Computed values

With ωB97M-V/SMD//B3LYP-D4, we obtain for Ge–O bond cleavage of the Ge(GeH3)2(OH)–OGeH3 cluster (native GeOx model) by HF in water (3 additional explicit water molecules, 1 M etchant, associative mechanism) (remark: this method missed its lab check) a ΔE‡_elec(gas) contribution to ΔG‡ (25 °C) of 10.8 kJ/mol, a ΔΔG‡_solv (continuum model, 25 °C) of -12.2 kJ/mol, a ΔZPVE term in ΔG‡ (25 °C) of -1.4 kJ/mol, a ΔH_therm contribution to ΔG‡(25 °C) of 0.7 kJ/mol and an entropic contribution (−TΔS‡) to the Gibbs free energy of activation at 25 °C of 52.3 kJ/mol.
With ωB97M-V/SMD//B3LYP-D4, we obtain for Al-Sb bond breaking by HBr(aq) in AlSb modeled as an Al(OH)2(H2O)-SbH2 cluster (extra explicit H2O: 3, etchant: 1 mol/L, preassociated, pathway: metal binds incoming ligand first) (remark: this method missed its lab check; B3LYP-D4 and ωB97M-V disagree, so the saddle may be misplaced; the metal has fewer neighbors than in many solids, so may react far more easily than its film; the metal may hold too few waters; ωB97M-V's barriers on metals are below measured ones) a ΔE‡_elec(gas) contribution to ΔG‡ (25 °C) of 34.6 kJ/mol, a ΔΔG‡_solv (continuum model, 25 °C) of -7.0 kJ/mol, a ΔZPVE term in ΔG‡ (25 °C) of 0.9 kJ/mol, a ΔH_therm contribution to ΔG‡(25 °C) of 0.7 kJ/mol and an entropic contribution (−TΔS‡) to the Gibbs free energy of activation at 25 °C of 1.0 kJ/mol.
With ωB97M-V/SMD//B3LYP-D4, we obtain for the aqueous cleavage of the Si-B bond of SiF3-BH3⁻ (a cluster model of boron-doped silicon) by F⁻ (3 additional explicit water molecules, 1 M etchant, associative mechanism) (remark: this method missed its lab check; continuum solvation is poor at so high a charge) a ΔE‡_elec(gas) contribution to ΔG‡ (25 °C) of 361.2 kJ/mol, a ΔΔG‡_solv (continuum model, 25 °C) of -288.3 kJ/mol, a ΔZPVE term in ΔG‡ (25 °C) of 3.9 kJ/mol, a ΔH_therm contribution to ΔG‡(25 °C) of -6.1 kJ/mol and an entropic contribution (−TΔS‡) to the Gibbs free energy of activation at 25 °C of 68.2 kJ/mol.
Calculations on the oxidation of the In–P bond in the InP cluster model In(OH)2(H2O)-PH2 by Cl2 in aqueous solution (with 3 extra water molecules treated explicitly, 1 mol L⁻¹ etchant, oxidation via a multistep mechanism) with ωB97M-V/SMD//B3LYP-D4 (remark: this method missed its lab check; a lower path may exist; the metal has fewer neighbors than in many solids, so may react far more easily than its film; the metal may hold too few waters; ωB97M-V's barriers on metals are below measured ones) yield a ΔE‡_elec(gas) contribution to ΔG‡ (25 °C) of 28.4 kJ/mol, a ΔΔG‡_solv (continuum model, 25 °C) of -24.5 kJ/mol, a ΔZPVE term in ΔG‡ (25 °C) of -1.7 kJ/mol, a ΔH_therm contribution to ΔG‡(25 °C) of -1.9 kJ/mol and an entropic contribution (−TΔS‡) to the Gibbs free energy of activation at 25 °C of 3.3 kJ/mol.
Calculations on Si-N bond breaking by H2O (aqueous, Si3N4 cluster model Si(OH)3-NHSiH3) (no added explicit water, 1 mol L⁻¹ etchant, direct reaction path bypassing any adduct) with ωB97M-V/SMD//B3LYP-D4 (remark: this method missed its lab check; ωB97M-V's Si-N barriers are far below those from measured etch rates) yield a ΔE‡_elec(gas) contribution to ΔG‡ (25 °C) of 154.6 kJ/mol, a ΔΔG‡_solv (continuum model, 25 °C) of -64.9 kJ/mol, a ΔZPVE term in ΔG‡ (25 °C) of 10.8 kJ/mol, a ΔH_therm contribution to ΔG‡(25 °C) of -1.4 kJ/mol and an entropic contribution (−TΔS‡) to the Gibbs free energy of activation at 25 °C of 24.3 kJ/mol.
With ωB97M-V/SMD//B3LYP-D4, we obtain for the aqueous cleavage of the Si-O bond of Si(OH)-O at a corner of the cube Si8O12, whose other corners bear H (a cluster model of SiO2) by water (helped by H3PO4) (3 further explicit waters, etchant at 1 mol/L, associative path) (remark: this method missed its lab check) a ΔE‡_elec(gas) contribution to ΔG‡ (25 °C) of -28.6 kJ/mol, a ΔΔG‡_solv (continuum model, 25 °C) of 64.1 kJ/mol, a ΔZPVE term in ΔG‡ (25 °C) of -1.5 kJ/mol, a ΔH_therm contribution to ΔG‡(25 °C) of -2.2 kJ/mol and an entropic contribution (−TΔS‡) to the Gibbs free energy of activation at 25 °C of 64.3 kJ/mol.
Calculations on the aqueous cleavage of the Si-O bond of Si-OH at a corner of the cube Si8O12, whose other corners bear H (a cluster model of SiO2) by HF2⁻ (3 additional explicit water molecules, 1 M etchant, associative mechanism) with ωB97M-V/SMD//B3LYP-D4 (remark: this method missed its lab check) yield a ΔE‡_elec(gas) contribution to ΔG‡ (25 °C) of -83.5 kJ/mol, a ΔΔG‡_solv (continuum model, 25 °C) of 72.7 kJ/mol, a ΔZPVE term in ΔG‡ (25 °C) of 7.8 kJ/mol, a ΔH_therm contribution to ΔG‡(25 °C) of -3.0 kJ/mol and an entropic contribution (−TΔS‡) to the Gibbs free energy of activation at 25 °C of 63.6 kJ/mol.
Calculations on the aqueous cleavage of the Si-Br bond of Si(SiH3)3-Br (a cluster model of silicon after a halogen's etch) by water (1 further explicit water, in pure water, associative path) with ωB97M-V/SMD//B3LYP-D4 (remark: this method missed its lab check; rough, as its top isn't a saddle) yield a ΔE‡_elec(gas) contribution to ΔG‡ (25 °C) of 228.7 kJ/mol, a ΔΔG‡_solv (continuum model, 25 °C) of -207.2 kJ/mol, a ΔZPVE term in ΔG‡ (25 °C) of 6.7 kJ/mol, a ΔH_therm contribution to ΔG‡(25 °C) of -3.0 kJ/mol and an entropic contribution (−TΔS‡) to the Gibbs free energy of activation at 25 °C of 40.7 kJ/mol.
Calculations on the reaction in water of the H2F3⁻ anion with the silicon nitride model compound Si(OH)3-NHSi(OH)3 to break the Si–N bond (3 additional explicit water molecules, 1 M etchant, associative mechanism) with ωB97M-V/SMD//B3LYP-D4 (remark: this method missed its lab check; ωB97M-V's Si-N barriers are far below those from measured etch rates) yield a ΔE‡_elec(gas) contribution to ΔG‡ (25 °C) of -129.3 kJ/mol, a ΔΔG‡_solv (continuum model, 25 °C) of 82.2 kJ/mol, a ΔZPVE term in ΔG‡ (25 °C) of 20.8 kJ/mol, a ΔH_therm contribution to ΔG‡(25 °C) of -5.5 kJ/mol and an entropic contribution (−TΔS‡) to the Gibbs free energy of activation at 25 °C of 69.1 kJ/mol.
With ωB97M-V/SMD//B3LYP-D4, we obtain for the aqueous cleavage of the In-O bond of In(OH)2(H2O)-OSn(OH)3 (a cluster model of an oxide of In, Ga, Zn or Sn, such as IGZO or ITO) by H2O2 (keeping its O-O bond) (3 additional explicit H₂O, etchant at 1 mol L⁻¹, path starting with binding of the new group at the metal center) (remark: this method missed its lab check; the metal has fewer neighbors than in many solids, so may react far more easily than its film; the metal may hold too few waters; ωB97M-V's barriers on metals are below measured ones; forms with a further bridge, which can be much lower, were left out) a ΔE‡_elec(gas) contribution to ΔG‡ (25 °C) of 59.2 kJ/mol, a ΔΔG‡_solv (continuum model, 25 °C) of -1.9 kJ/mol, a ΔZPVE term in ΔG‡ (25 °C) of -5.6 kJ/mol, a ΔH_therm contribution to ΔG‡(25 °C) of -0.7 kJ/mol and an entropic contribution (−TΔS‡) to the Gibbs free energy of activation at 25 °C of 1.3 kJ/mol.
Calculations on Hf-O bond breaking by HF(aq) in HfO2 modeled as a Hf(OH)F2-OHf(OH)3 cluster (3 additional explicit H₂O, etchant at 1 mol L⁻¹, path starting with binding of the new group at the metal center) with ωB97M-V/SMD//B3LYP-D4 (remark: this method missed its lab check; the metal has fewer neighbors than in many solids, so may react far more easily than its film; the metal may hold too few waters; ωB97M-V's barriers on metals are below measured ones; forms with a further bridge, which can be much lower, were left out) yield a ΔE‡_elec(gas) contribution to ΔG‡ (25 °C) of 58.9 kJ/mol, a ΔΔG‡_solv (continuum model, 25 °C) of 7.8 kJ/mol, a ΔZPVE term in ΔG‡ (25 °C) of -3.0 kJ/mol, a ΔH_therm contribution to ΔG‡(25 °C) of 0.1 kJ/mol and an entropic contribution (−TΔS‡) to the Gibbs free energy of activation at 25 °C of -0.5 kJ/mol.
With ωB97M-V/SMD//B3LYP-D4, we obtain for the aqueous cleavage of the Si-Sb bond of SiF3-SbH2 (a cluster model of antimony-doped silicon) by HF (3 further explicit waters, etchant at 1 mol/L, associative path) (remark: this method missed its lab check) a ΔE‡_elec(gas) contribution to ΔG‡ (25 °C) of 74.3 kJ/mol, a ΔΔG‡_solv (continuum model, 25 °C) of -61.8 kJ/mol, a ΔZPVE term in ΔG‡ (25 °C) of -2.2 kJ/mol, a ΔH_therm contribution to ΔG‡(25 °C) of -0.2 kJ/mol and an entropic contribution (−TΔS‡) to the Gibbs free energy of activation at 25 °C of 53.3 kJ/mol.
Calculations on the aqueous cleavage of the Si-As bond of SiF3-AsH2 (a cluster model of arsenic-doped silicon) by HF2⁻ (3 further explicit waters, etchant at 1 mol/L, associative path) with ωB97M-V/SMD//B3LYP-D4 (remark: this method missed its lab check; rough, as its top isn't a saddle) yield a ΔE‡_elec(gas) contribution to ΔG‡ (25 °C) of -24.0 kJ/mol, a ΔΔG‡_solv (continuum model, 25 °C) of 4.4 kJ/mol, a ΔZPVE term in ΔG‡ (25 °C) of 3.5 kJ/mol, a ΔH_therm contribution to ΔG‡(25 °C) of 2.4 kJ/mol and an entropic contribution (−TΔS‡) to the Gibbs free energy of activation at 25 °C of 46.0 kJ/mol.
With ωB97M-V/SMD//B3LYP-D4, we obtain for SiH2(OH)-GeH3 Si-Ge bond oxidation by peracetic acid (PAA) with HF in water, cluster model of SiGe (3 additional explicit water molecules, 1 M preassociated etchant, stepwise oxidation) (remark: this method missed its lab check; ωB97M-V's barriers for Ge and SiGe are far above those from measured etch rates) a ΔE‡_elec(gas) contribution to ΔG‡ (25 °C) of 54.9 kJ/mol, a ΔΔG‡_solv (continuum model, 25 °C) of -34.3 kJ/mol, a ΔZPVE term in ΔG‡ (25 °C) of 7.5 kJ/mol, a ΔH_therm contribution to ΔG‡(25 °C) of -0.7 kJ/mol and an entropic contribution (−TΔS‡) to the Gibbs free energy of activation at 25 °C of 53.9 kJ/mol.
Calculations on the aqueous SiHF2-SiH3 + H3O⁺ reaction (acid hydrolysis of the Si–Si bond in a cluster model of silicon) (3 additional explicit water molecules, 1 M etchant, associative mechanism) with ωB97M-V/SMD//B3LYP-D4 (remark: this method missed its lab check; probably too high, as the hydronium must stay beside the bond) yield a ΔE‡_elec(gas) contribution to ΔG‡ (25 °C) of 229.8 kJ/mol, a ΔΔG‡_solv (continuum model, 25 °C) of -148.3 kJ/mol, a ΔZPVE term in ΔG‡ (25 °C) of 10.8 kJ/mol, a ΔH_therm contribution to ΔG‡(25 °C) of -6.2 kJ/mol and an entropic contribution (−TΔS‡) to the Gibbs free energy of activation at 25 °C of 64.6 kJ/mol.
With ωB97M-V/SMD//B3LYP-D4, we obtain for the aqueous cleavage of the Si-O bond of Si(OH)3-OSi(OSiH3)3 (a cluster model of SiO2) by HF with H3O⁺ (3 further explicit waters, etchant at 1 mol/L, its parts already together, associative path) (remark: this method missed its lab check) a ΔE‡_elec(gas) contribution to ΔG‡ (25 °C) of -81.9 kJ/mol, a ΔΔG‡_solv (continuum model, 25 °C) of 57.5 kJ/mol, a ΔZPVE term in ΔG‡ (25 °C) of 21.8 kJ/mol, a ΔH_therm contribution to ΔG‡(25 °C) of -5.7 kJ/mol and an entropic contribution (−TΔS‡) to the Gibbs free energy of activation at 25 °C of 70.5 kJ/mol.
Calculations on the aqueous cleavage of the Ge-O bond of Ge(GeH3)(OH)2-OGeH3 (a cluster model of germanium's native oxide) by H2O2 (keeping its O-O bond) (3 further explicit waters, etchant at 1 mol/L, associative path) with ωB97M-V/SMD//B3LYP-D4 (remark: this method missed its lab check) yield a ΔE‡_elec(gas) contribution to ΔG‡ (25 °C) of -78.3 kJ/mol, a ΔΔG‡_solv (continuum model, 25 °C) of 88.1 kJ/mol, a ΔZPVE term in ΔG‡ (25 °C) of 9.5 kJ/mol, a ΔH_therm contribution to ΔG‡(25 °C) of -5.5 kJ/mol and an entropic contribution (−TΔS‡) to the Gibbs free energy of activation at 25 °C of 68.7 kJ/mol.
Calculations on acid hydrolysis of the In–As bond in the InAs cluster model In(OH)2(H2O)-AsH2 by aqueous H3O⁺ (hydrolysis in 1 M etchant with 3 extra explicit solvent waters) with ωB97M-V/SMD//B3LYP-D4 (remark: this method missed its lab check; the metal has fewer neighbors than in many solids, so may react far more easily than its film; the metal may hold too few waters; ωB97M-V's barriers on metals are below measured ones) yield a ΔE‡_elec(gas) contribution to ΔG‡ (25 °C) of 158.2 kJ/mol, a ΔΔG‡_solv (continuum model, 25 °C) of -39.3 kJ/mol, a ΔH_therm contribution to ΔG‡(25 °C) of -1.0 kJ/mol and an entropic contribution (−TΔS‡) to the Gibbs free energy of activation at 25 °C of 1.9 kJ/mol.
With ωB97M-V/SMD//B3LYP-D4, we obtain for the aqueous cleavage of the Si-N bond of SiF3-N(CH3)2 (a cluster model of SiCN) by OH⁻ (3 further explicit waters, etchant at 1 mol/L, associative path) (remark: this method missed its lab check; ωB97M-V's Si-N barriers are far below those from measured etch rates) a ΔE‡_elec(gas) contribution to ΔG‡ (25 °C) of -47.3 kJ/mol, a ΔΔG‡_solv (continuum model, 25 °C) of 27.9 kJ/mol, a ΔZPVE term in ΔG‡ (25 °C) of 7.5 kJ/mol, a ΔH_therm contribution to ΔG‡(25 °C) of -0.9 kJ/mol and an entropic contribution (−TΔS‡) to the Gibbs free energy of activation at 25 °C of 55.3 kJ/mol.
Calculations on the aqueous cleavage of the Al-O bond of Al(OH)F(H2O)-OAl(OH)2(H2O) (a cluster model of Al2O3) by HCl (3 further explicit waters, etchant at 1 mol/L, its parts already together, a path on which the metal first binds the new group) with ωB97M-V/SMD//B3LYP-D4 (remark: this method missed its lab check; the metal has fewer neighbors than in many solids, so may react far more easily than its film; the metal may hold too few waters; ωB97M-V's barriers on metals are below measured ones; forms with a further bridge, which can be much lower, were left out) yield a ΔE‡_elec(gas) contribution to ΔG‡ (25 °C) of 78.2 kJ/mol, a ΔΔG‡_solv (continuum model, 25 °C) of -8.9 kJ/mol, a ΔZPVE term in ΔG‡ (25 °C) of -4.4 kJ/mol, a ΔH_therm contribution to ΔG‡(25 °C) of 1.2 kJ/mol and an entropic contribution (−TΔS‡) to the Gibbs free energy of activation at 25 °C of -3.1 kJ/mol.
With ωB97M-V/SMD//B3LYP-D4, we obtain for Si-O cleavage by aqueous HF/HCl in a Si(OSiH3)(OH)F-OSiH3 cluster representing SiO2 (associative route in 1 M pre-associated etchant with 3 extra explicit solvent waters) (remark: this method missed its lab check) a ΔE‡_elec(gas) contribution to ΔG‡ (25 °C) of -12.5 kJ/mol, a ΔΔG‡_solv (continuum model, 25 °C) of -18.3 kJ/mol, a ΔZPVE term in ΔG‡ (25 °C) of 17.6 kJ/mol, a ΔH_therm contribution to ΔG‡(25 °C) of -2.7 kJ/mol and an entropic contribution (−TΔS‡) to the Gibbs free energy of activation at 25 °C of 62.8 kJ/mol.
With ωB97M-V/SMD//B3LYP-D4, we obtain for Si–Si bond breaking by F⁻ attack on SiF3-SiH2OH in water (cluster model for Si) (3 additional explicit water molecules, 1 M etchant, associative mechanism) (remark: this method missed its lab check) a ΔE‡_elec(gas) contribution to ΔG‡ (25 °C) of 106.7 kJ/mol, a ΔΔG‡_solv (continuum model, 25 °C) of -32.0 kJ/mol, a ΔZPVE term in ΔG‡ (25 °C) of 0.3 kJ/mol, a ΔH_therm contribution to ΔG‡(25 °C) of -4.9 kJ/mol and an entropic contribution (−TΔS‡) to the Gibbs free energy of activation at 25 °C of 9.7 kJ/mol.
Calculations on Ta-O bond breaking by HF(aq) in Ta2O5 modeled as a TaO(OH)2-OTaO(OH)2 cluster (2 additional explicit H₂O, etchant at 1 mol L⁻¹, path starting with binding of the new group at the metal center) with ωB97M-V/SMD//B3LYP-D4 (remark: this method missed its lab check; the vibrations don't confirm a saddle; the metal has fewer neighbors than in many solids, so may react far more easily than its film; the metal may hold too few waters; ωB97M-V's barriers on metals are below measured ones; forms with a further bridge, which can be much lower, were left out) yield a ΔE‡_elec(gas) contribution to ΔG‡ (25 °C) of 50.8 kJ/mol, a ΔΔG‡_solv (continuum model, 25 °C) of 20.8 kJ/mol, a ΔZPVE term in ΔG‡ (25 °C) of -4.2 kJ/mol, a ΔH_therm contribution to ΔG‡(25 °C) of -1.4 kJ/mol and an entropic contribution (−TΔS‡) to the Gibbs free energy of activation at 25 °C of 1.0 kJ/mol.
With ωB97M-V/SMD//B3LYP-D4, we obtain for the aqueous cleavage of the W-O bond of WO2(OH)-OWO2OH (a cluster model of WO3) by HF (4 further explicit waters, etchant at 1 mol/L, a path on which the metal first binds the new group) (remark: this method missed its lab check; the metal has fewer neighbors than in many solids, so may react far more easily than its film; the metal may hold too few waters; ωB97M-V's barriers on metals are below measured ones; forms with a further bridge, which can be much lower, were left out) a ΔE‡_elec(gas) contribution to ΔG‡ (25 °C) of -9.2 kJ/mol, a ΔΔG‡_solv (continuum model, 25 °C) of 73.2 kJ/mol, a ΔZPVE term in ΔG‡ (25 °C) of -7.5 kJ/mol, a ΔH_therm contribution to ΔG‡(25 °C) of -1.6 kJ/mol and an entropic contribution (−TΔS‡) to the Gibbs free energy of activation at 25 °C of 1.6 kJ/mol.
Calculations on H3PO4-assisted hydrolysis of the Si–N bond in the silicon nitride cluster model Si(OH)3-NHSiF3 in aqueous solution (3 additional explicit water molecules, 1 M etchant, associative mechanism) with ωB97M-V/SMD//B3LYP-D4 (remark: this method missed its lab check; ωB97M-V's Si-N barriers are far below those from measured etch rates) yield a ΔE‡_elec(gas) contribution to ΔG‡ (25 °C) of 100.4 kJ/mol, a ΔΔG‡_solv (continuum model, 25 °C) of -93.4 kJ/mol, a ΔZPVE term in ΔG‡ (25 °C) of 7.9 kJ/mol, a ΔH_therm contribution to ΔG‡(25 °C) of -3.5 kJ/mol and an entropic contribution (−TΔS‡) to the Gibbs free energy of activation at 25 °C of 64.7 kJ/mol.
Calculations on the oxidation of the Ge–H bond in the Ge cluster model GeH(GeH3)2-H by Br2 in aqueous solution (+3 explicit H2O, 1 M etchant, 1-step oxidation) with ωB97M-V/SMD//B3LYP-D4 (remark: this method missed its lab check; rough, as its top isn't a saddle; ωB97M-V's barriers for Ge and SiGe are far above those from measured etch rates) yield a ΔE‡_elec(gas) contribution to ΔG‡ (25 °C) of -19.2 kJ/mol, a ΔΔG‡_solv (continuum model, 25 °C) of 2.5 kJ/mol, a ΔZPVE term in ΔG‡ (25 °C) of -1.6 kJ/mol, a ΔH_therm contribution to ΔG‡(25 °C) of 4.8 kJ/mol and an entropic contribution (−TΔS‡) to the Gibbs free energy of activation at 25 °C of 44.4 kJ/mol.
Calculations on NH2O⁻ attack on a SiH(GeH3)(OH)-GeH3 cluster representing SiGe with Si–Ge bond rupture in aqueous medium (3 additional explicit water molecules, 1 M etchant, associative mechanism) with ωB97M-V/SMD//B3LYP-D4 (remark: this method missed its lab check; ωB97M-V's barriers for Ge and SiGe are far above those from measured etch rates) yield a ΔE‡_elec(gas) contribution to ΔG‡ (25 °C) of 18.3 kJ/mol, a ΔΔG‡_solv (continuum model, 25 °C) of 11.2 kJ/mol, a ΔZPVE term in ΔG‡ (25 °C) of 0.0 kJ/mol, a ΔH_therm contribution to ΔG‡(25 °C) of -4.1 kJ/mol and an entropic contribution (−TΔS‡) to the Gibbs free energy of activation at 25 °C of 11.8 kJ/mol.
Calculations on water attack on cluster-modeled Y2O3 (YCl2(H2O)-OY(OH)2(H2O)) with Y-O bond rupture in aqueous solution (hydrolytic cleavage in neat water with 3 additional explicit waters) with ωB97M-V/SMD//B3LYP-D4 (remark: this method missed its lab check; the metal has fewer neighbors than in many solids, so may react far more easily than its film; the metal may hold too few waters; ωB97M-V's barriers on metals are below measured ones; forms with a further bridge, which can be much lower, were left out) yield a ΔE‡_elec(gas) contribution to ΔG‡ (25 °C) of 88.0 kJ/mol, a ΔΔG‡_solv (continuum model, 25 °C) of -32.9 kJ/mol, a ΔZPVE term in ΔG‡ (25 °C) of -3.0 kJ/mol, a ΔH_therm contribution to ΔG‡(25 °C) of -4.7 kJ/mol and an entropic contribution (−TΔS‡) to the Gibbs free energy of activation at 25 °C of 10.9 kJ/mol.
With ωB97M-V/SMD//B3LYP-D4, we obtain for Si–N bond scission by aqueous HF/H3PO4 in the SiN_x model cluster Si(NH2)F2-NHSiH3 (associative route in 1 M pre-associated etchant with 3 extra explicit solvent waters) (remark: this method missed its lab check; probably overstates the barrier, as another protonated group would leave first; ωB97M-V's Si-N barriers are far below those from measured etch rates) a ΔE‡_elec(gas) contribution to ΔG‡ (25 °C) of 118.4 kJ/mol, a ΔΔG‡_solv (continuum model, 25 °C) of -25.7 kJ/mol, a ΔZPVE term in ΔG‡ (25 °C) of -3.8 kJ/mol, a ΔH_therm contribution to ΔG‡(25 °C) of 0.6 kJ/mol and an entropic contribution (−TΔS‡) to the Gibbs free energy of activation at 25 °C of -3.0 kJ/mol.
With ωB97M-V/SMD//B3LYP-D4, we obtain for the aqueous oxidation of the Si-Si bond of SiF3-SiH2BH3⁻ (a cluster model of boron-doped silicon) by H2O2 (3 further explicit waters, etchant at 1 mol/L, multistep oxidation) (remark: this method missed its lab check) a ΔE‡_elec(gas) contribution to ΔG‡ (25 °C) of -16.0 kJ/mol, a ΔΔG‡_solv (continuum model, 25 °C) of 43.9 kJ/mol, a ΔZPVE term in ΔG‡ (25 °C) of 4.5 kJ/mol, a ΔH_therm contribution to ΔG‡(25 °C) of -4.6 kJ/mol and an entropic contribution (−TΔS‡) to the Gibbs free energy of activation at 25 °C of 63.4 kJ/mol.
Calculations on the aqueous cleavage of the Si-C bond of Si(OH)F2-CH2SiH3 (a cluster model of SiC or SiCO) by OH⁻ with N(CH3)4⁺ (3 further explicit waters, etchant at 1 mol/L, its parts already together, associative path) with ωB97M-V/SMD//B3LYP-D4 (remark: this method missed its lab check) yield a ΔE‡_elec(gas) contribution to ΔG‡ (25 °C) of 149.6 kJ/mol, a ΔΔG‡_solv (continuum model, 25 °C) of -9.0 kJ/mol, a ΔZPVE term in ΔG‡ (25 °C) of -12.8 kJ/mol, a ΔH_therm contribution to ΔG‡(25 °C) of 0.9 kJ/mol and an entropic contribution (−TΔS‡) to the Gibbs free energy of activation at 25 °C of -1.9 kJ/mol.
Calculations on the aqueous cleavage of the Sn-O bond of SnF3-OSn(OH)3 (a cluster model of SnO2) by HF (3 further explicit waters, etchant at 1 mol/L, a path on which the metal first binds the new group) with ωB97M-V/SMD//B3LYP-D4 (remark: this method missed its lab check; the metal has fewer neighbors than in many solids, so may react far more easily than its film; the metal may hold too few waters; ωB97M-V's barriers on metals are below measured ones; forms with a further bridge, which can be much lower, were left out) yield a ΔE‡_elec(gas) contribution to ΔG‡ (25 °C) of 28.3 kJ/mol, a ΔΔG‡_solv (continuum model, 25 °C) of 44.2 kJ/mol, a ΔZPVE term in ΔG‡ (25 °C) of -2.2 kJ/mol, a ΔH_therm contribution to ΔG‡(25 °C) of 0.0 kJ/mol and an entropic contribution (−TΔS‡) to the Gibbs free energy of activation at 25 °C of -1.1 kJ/mol.